| formula | space group | system | functional | remark | result |
|---|---|---|---|---|---|
| VPd intermetallic | P4/nmm, tetragonal | (0 0 1) surface plane, 5.9 Å thick layer | BEEF-vdW | - | surface energy 1.44 J/m² |
| Fr<sub>2</sub>ScInCl<sub>6</sub> (francium scandium indium chloride) | Fm-3m, cubic | (1 1 0) surface plane, 11.6 Å thick layer | r²SCAN | - | surface energy 0.15 J/m² |
| PbSi5Ge6 | P3m1 | neutral Ge vacancy (site 2 of 6), 36-atom cell | TM | - | density of states within about 0.4 eV of the Fermi level 0.178 states/eV per atom |
| HfPt<sub>4</sub>S<sub>4</sub>Se<sub>6</sub> | Cm, monoclinic | - | HSE06+D3(BJ) | - | calculated widest gap near the Fermi level 0.735 eV; calculated gap between filled and empty levels 0.735 eV |
| Ni<sub>4</sub>Au<sub>2</sub>Ag<sub>3</sub> intermetallic | C2/m, monoclinic | - | GGA-PBEsol | - | net magnetic moment 0.09 μB per atom |
| CoGe2 | Fm-3m | - | PET-OMat-S (machine-learned potential) | - | shear modulus (Hill average) 44.78 GPa; Young's modulus (Hill average) 120.5 GPa; elastic constant C11 190.0 GPa; elastic constant C12 99.50 GPa; elastic constant C44 44.47 GPa; Poisson's ratio (Hill average) 0.345 |
| Ni2SnAs | Pmmn | (001) surface, 6.5 Å film | GGA-PBEsol | doubtful | density of states within about 0.2 eV of the Fermi level 0.666 states/eV per atom |
| Li<sub>6</sub>UO<sub>6</sub> (lithium uranium oxide) | R-3m, rhombohedral | point defect Na<sub>Li</sub>, 8.33% Na substitution | GGA-PBEsol | - | calculated widest gap near the Fermi level 2.241 eV; calculated gap between filled and empty levels 2.241 eV |
| Ga<sub>6</sub>Al<sub>2</sub>P<sub>5</sub>As<sub>3</sub> | Pm, monoclinic | - | HSE | - | calculated widest gap near the Fermi level 1.874 eV; calculated gap between filled and empty levels 1.874 eV |
| HfCoGe2 | P4/nmm | Sc substituting for Hf, 1 in 8 | r²SCAN | - | lattice constant a 3.779 Å; lattice constant c 8.771 Å; mean distance from the doped site to its 12 nearest neighbours 2.868 Å; change in volume per atom 0.289 % |
| Mn<sub>2</sub>Co<sub>2</sub>SiGe | P-6m2, hexagonal | (11-20) surface plane, 6.0 Å thick layer | HSE | - | calculated band gap 0.00 eV |
| Ta<sub>2</sub>V<sub>3</sub>W intermetallic | R-3m, rhombohedral | neutral point defect Ta<sub>V</sub>, 24-atom supercell | mBEEF | - | density of states within about 0.4 eV of the Fermi level 0.704 states/eV per atom |
| Hf<sub>5</sub>NbRu<sub>4</sub> intermetallic | P4/mmm, tetragonal | (1 0 1) surface plane, 12.6 Å thick layer | r²SCAN | - | work function 3.78 eV |
| TlNiGaF<sub>6</sub> (thallium nickel gallium fluoride) | P312, trigonal | (11-20) surface plane, 7.8 Å thick layer | HISS | - | ionization potential 8.93 eV |
| YRh<sub>2</sub>Zn<sub>3</sub> intermetallic | P6/mmm, hexagonal | point defect Al<sub>Zn</sub>, sublattice concentration 1/18 | N12 | - | density of states within about 0.4 eV of the Fermi level 0.640 states/eV per atom |
| Ba2CuBiO6 | I4/mmm | Cd substituting for Cu, 1 in 4 | MS-PBEl | doubtful | net spin moment of the cell 0.001 μB; largest spin moment on one atom 0.001 μB |